[ωB97M-V//r2SCAN+rVV10] N2H4 adsorbate on the (0001) surface of α-quartz SiO2 with a geminal silanol coverage of 9.7 per nm², molecular adsorption, coverage 0.70 nm⁻² (remark: the same calculation in r2SCAN+rVV10 missed its lab check): adsorbate binding energy E_b (more negative = stronger binding) = -0.62 eV
[rev-vdW-DF2//r2SCAN+rVV10] HfCl4 on an initially clean (110) surface of In0.5Ga0.5As, molecular adsorption, coverage 0.69 nm⁻² (remark: the same calculation in r2SCAN+rVV10 missed its lab check; the alloy is an ordered stand-in): adsorbate binding energy E_b (more negative = stronger binding) = -0.95 eV